Computed values

r²SCAN+rVV10 shifted to the HSE06 gap run on CH₇F₅N₄Zr (Pnma) finished: n (E ∥ a, λ = 589 nm) = 1.58, b-axis refractive index at 589 nm = 1.49, refractive index at 589 nm for light polarized along c = 1.58
r²SCAN shifted to the HSE06 gap run on IK₂N₃ (P4/mbm) finished: ordinary index no at 589 nm (E ⊥ c) = 1.88, refractive index at 589 nm for light polarized along c = 1.65
r²SCAN shifted to the HSE06 gap run on Na6OsO6 (R-3) finished: ordinary index no at 589 nm (E ⊥ c) = 1.22, refractive index at 589 nm for light polarized along c = 1.88
r²SCAN+rVV10 shifted to the HSE06 gap run on C₂₆H₃₀N₈NiS₄ (P1̄) finished: refractive index at 589 nm at 46° to the c axis = 1.69, refractive index n at 34° from [010] (λ = 589 nm) = 2.09, refractive index at 589 nm at 48° to the c axis = 2.23
r²SCAN+U shifted to the HSE06 gap run on ScVF7 (Cmcm) finished: n (E ∥ a, λ = 589 nm) = 1.57, b-axis refractive index at 589 nm = 1.68, refractive index at 589 nm for light polarized along c = 1.59
r²SCAN shifted to the HSE06 gap run on Li2NpF8 (I4/mmm) finished: ordinary index no at 589 nm (E ⊥ c) = 1.70, refractive index at 589 nm for light polarized along c = 1.78
r²SCAN+rVV10 shifted to the HSE06 gap run on O₁₁Ta₂W₂ (R3̄m) finished: ordinary index no at 589 nm (E ⊥ c) = 2.05, refractive index at 589 nm for light polarized along c = 2.08
r²SCAN+rVV10 shifted to the HSE06 gap run on BiTeCl (P3m1) finished: ordinary index no at 589 nm (E ⊥ c) = 3.73, refractive index at 589 nm for light polarized along c = 3.15
r²SCAN+rVV10 shifted to the HSE06 gap run on CuTe₂Y (P2/m) finished: index of refraction at 16° to the a-axis for a wavelength of 589 nm = 4.20, b-axis refractive index at 589 nm = 4.50, refractive index at 589 nm at 17° to the c axis = 4.60
r²SCAN+rVV10 shifted to the HSE06 gap run on Cl₈H₂KPt (P1̄) finished: refractive index n at 17° from [010] (λ = 589 nm) = 1.38, index of refraction at 589 nm almost perpendicular to the ab-plane = 1.97, index of refraction at 7° to the a-axis for a wavelength of 589 nm = 2.10
r²SCAN shifted to the HSE06 gap run on rubidium metaborate (R3̄c) finished: ordinary index no at 589 nm (E ⊥ c) = 1.57, refractive index at 589 nm for light polarized along c = 1.50
r²SCAN shifted to the HSE06 gap run on Zn2P2O7 (P-1) finished: index of refraction at 24° to the a-axis for a wavelength of 589 nm = 1.67, refractive index at 589 nm at 43° to the c axis = 1.69, refractive index n at 37° from [010] (λ = 589 nm) = 1.70